{"compound": "ThSnI6", "space_group": "#163", "method": "r2SCAN+rVV10", "electron DOS mass m_de [m_e]": 2.1, "effective conduction band density of states (300 K) [cm^-3]": 7.8e+19, "energy of the next conduction band above the lowest one [eV]": 0.10, "effective mass of a hole (m*_h) [m_e]": 0.47, "valence-band density-of-states effective mass [m_e]": 0.44, "N_V (300 K) [cm^-3]": 7.4e+18}